Calculations on Fe_In point defect close to the interface of amorphous HfO2 on amorphous In3GaZn2O8 (0.7 Å into the amorphous In3GaZn2O8 from interface 2, at a site bonded to 6 O, Fermi level at the VBM of amorphous In3GaZn2O8, against bcc Fe and tetragonal In) with DFT-r2SCAN (remark: one site in one model; includes a wider rearrangement of the stack; not checked against measurements) yield an E^f (q = +1) of 0.05 eV.